Computed values

compound & symmetry & functional & g(E$_F$) [per eV per atom] \\
\hline
SrRhSi & P4/nmm & r2SCAN+rVV10 & 0.43 \\
Mg$_2$TiRh$_4$Ge & P4/mmm & r2SCAN & 0.26 \\
HfCo3Al2 & P-3m1 & r2SCAN & 0.26 \\
Ba$_2$RhN & P4/mmm & r2SCAN+rVV10 & 0.61 \\
Nd2Al3Ge4 & Cmce & r2SCAN & 0.23 \\
Ba$_8$IrO$_2$ & C2/m & r2SCAN+rVV10 & 0.51 \\
Li$_2$Pd$_2$Cd$_2$InSn & P$\bar{4}$m2 & r2SCAN & 0.26 \\
SrMgAu$_5$ & I$\bar{4}$m2 & r2SCAN & 0.33 \\
GdPt$_3$ & Pm$\bar{3}$m & r2SCAN & 0.69 \\
RuCuAl & Cmmm & r2SCAN & 0.42 \\
Pd$_2$PtSn$_4$ & C2/m & r2SCAN & 0.37 \\
Sc$_6$MgAl$_3$ & P2$_1$/m & r2SCAN & 0.78 \\
Ba$_4$Ag$_2$Zn & I4/mmm & r2SCAN & 1.05 \\
Yb$_2$O$_2$Se & P$\bar{3}$m1 & r2SCAN & 0.94 \\
BaZnIn2Ge & Imm2 & r2SCAN & 0.24 \\
LaPd$_2$Bi$_2$ & P2$_1$/m & r2SCAN+rVV10 & 0.46 \\
Hf$_2$Zr$_4$Sn$_3$C$_3$ & C2/c & r2SCAN & 0.37 \\
Rb2IrBrCl5 & I4mm & r2SCAN+rVV10 & 0.66 \\
La$_6$Sb$_3$As$_2$Te & C2/m & r2SCAN+rVV10 & 0.22 \\
Sc$_5$SbS$_4$ & Immm & r2SCAN & 0.50 \\
Tl$_6$SeO$_{12}$ & R$\bar{3}$ & r2SCAN & 0.018 \\
SrFe$_3$Si$_2$ & P6$_3$/mmc & r2SCAN & 0.46 \\
Hf2Ni2Cu & Immm & r2SCAN & 0.67 \\
La$_2$Ga$_2$Sn & P4/mbm & r2SCAN & 0.39 \\
LaSn$_3$Se$_6$ & P2$_1$/m & r2SCAN+rVV10 & 0.28 \\
Zr4Fe2Ga5 & P2/m & r2SCAN & 0.47 \\
Fr$_2$KAm$_2$Si$_4$O$_{14}$ & Cmmm & r2SCAN & 0.033 \\
Ba$_3$SrAs$_2$N & Immm & r2SCAN+rVV10 & 0.54 \\
InSnSb & Cm & r2SCAN+rVV10 & 0.38 \\
Ba2AlSnTe5 & Cmc21 & r2SCAN+rVV10 & 0.35 \\
CeIrSi & P2$_1$3 & r2SCAN & 0.56 \\
Ca3Au2Zn9 & Immm & r2SCAN & 0.36 \\